Compound, Space group, System, Method, Remark, Result
copper (Cu), Fm-3m, "interstitial carbon atom paired with a substitutional chlorine atom on the copper site, supercell of 108 sites, d_pair = 2.74 Å, no host neighbors in common, CN(C–Cu) = 5", DFT (r2SCAN), -, off-centre shift of chlorine relative to its lattice site 0.72 angstrom
"freestanding Hf0.5Zr0.5O2 membrane with (-101) faces and 8 cation layers, derived from the monoclinic P21/c polymorph", -, "Hf planes alternating with Zr planes, HCl coverage: 1 per 35 Å² cell on each face", one-shot HSE06 on r2SCAN+rVV10 orbitals and geometries, not checked against measurements; sensitive to the arrangement of H; the k-mesh can miss a band edge, ionization energy averaged over both surfaces 8.71 eV; χ (mean of both faces) 3.26 eV; calculated Eg (counting any surface states) 5.44 eV
single Cl-for-O substitution in an amorphous oxide with cation composition In:Ga:Zn = 2:1:2, -, "charge -1, as a chloride ion, with two electrons trapped near it, with Cl bonded to Zn at 2.28 Å, In at 2.56 Å, In at 2.63 Å", DFT (r2SCAN), a learned potential made the glass; in a larger cell the conduction band may take its electrons, highest harmonic wavenumber of the defect with the host atoms frozen 298 cm⁻¹; Bader effective charge of that Cl -0.66 e
sapphire (alumina), -, "N-for-O substitution neighboring a N-for-O substitution (NO–NO), charge +2, spin 1, about C1 symmetry, nucleus: N with 1 N at 1.28 Å and 3 Al at 2.01 to 2.12 Å, part of the defect, 1.28 Å from the atom with the most spin", hybrid DFT (HSE06), -, smallest-magnitude principal value of the ¹⁴N hyperfine tensor 11.2 MHz; ¹⁴N principal hyperfine coupling constant (middle by magnitude) -13.2 MHz; ¹⁴N hyperfine A-tensor eigenvalue with the largest absolute value 28.7 MHz; part of the ¹⁴N hyperfine constant a_iso due to core-electron spin polarization -21.3 MHz
a-In2O3, -, "O atom (bonded to 3 In; 2.69 Å from the defect) at an O vacancy (charge 0; the missing O was bonded to 4 In; nearest metals In at 1.8 Å, In at 2.0 Å, In at 2.6 Å, In at 3.0 Å and In at 3.7 Å)", LAK on r2SCAN geometries, such values missed their lab check; a learned potential made the glass; it may ionize in a larger cell, ¹⁷O quadrupolar coupling constant C_Q 5.81 MHz
gaseous RhF(NH2)⁺, -, cation of: amidofluororhodium, ωB97M-V//ωB97X-D3(BJ), a ground state's spin is unsure, spin multiplicity of the ground state 3
S-site Sb in free-standing 1T-SnS2 single layer, -, -, hybrid DFT (HSE06), not checked against measurements, neutral-defect formation energy with μ_Sb from solid Sb and μ_S from α-S 2.38 eV
dipolar dissociation (DD) channel e⁻ + CH3CHF → H⁻ + [CH3CF]⁺ + e⁻ (gas phase), -, parent molecule: 1-fluoroethyl radical, ωB97M-V//ωB97X-D3(BJ), not checked against measurements, thermodynamic threshold (T = 0 K) 11.86 eV